1. insertion reaction TiBr4 + SiCl2 → Ti(SiBrCl2)Br3 in the gas phase: ωB97X-D3(BJ) transition-state entropy at 298 K and 1 bar (relative to the separated reactants, singlet path) -163.3 J/(mol K), zero-point contribution to the transition-state enthalpy (relative to the separated reactants, singlet path) 1.9 kJ/mol